DFT results

Formula; Symmetry; Case; Method; Remark; Result
amorphous Ga-Zn-O with Ga:Zn = 5:1; -; "O atom (bonded to 2 Ga; 3.61 Å from the defect) at interstitial H (charge -1; as H on metal; nearest metals Ga at 1.6 Å, Ga at 2.1 Å, Ga at 3.0 Å, Ga at 3.1 Å and Zn at 3.3 Å)"; r2SCAN meta-GGA; "not checked against measurements; a learned potential made the glass; usually not the lowest form at this charge; includes a lasting rearrangement of the glass; without the cell's charged background, about 0.2 eV higher per unit of positive charge; with the core hole its sign may differ"; "ΔEB(O 1s, initial state) with respect to the pristine-film O average -0.67 eV; initial-state O 1s core-level binding energy shift relative to the same atom in the defect-free structure -0.12 eV"
In-Ga-Zn oxide (amorphous, 2:2:1 metal atomic ratio); -; "In atom (bonded to 6 O; 3.87 Å from the defect) at interstitial H (charge -1; as H on metal; nearest metals In at 1.8 Å, In at 2.0 Å, Ga at 2.8 Å, In at 3.1 Å and Zn at 3.2 Å)"; r2SCAN meta-GGA; "such values missed their lab check, which had only other elements; a learned potential made the glass; usually not the lowest form at this charge"; "QCC C_Q for In-115 264 MHz; η (EFG) 0.31"
periodic bulk crystal of HfF4; C2/c; etch reaction HfF4(s) + HNMe2(g) → HfF3(NMe2)(g) + HF(g); RPBE//r2SCAN+rVV10; only r2SCAN+rVV10 has a lab check's verdict; overall reaction energy per removed atom 1.66 eV
pseudomorphic Fe on Re(0001); -; 1 monolayer; r2SCAN+rVV10; -; "E_vac − EF 4.63 eV; closest film–substrate contact to Re, first film layer 2.52 angstrom; Bader charge q per atom, first atomic layer 0.11 e; absolute Hirshfeld spin moment per atom of the top layer 2.94 μB; d-band center of the topmost atomic layer (EF = 0) -1.22 eV"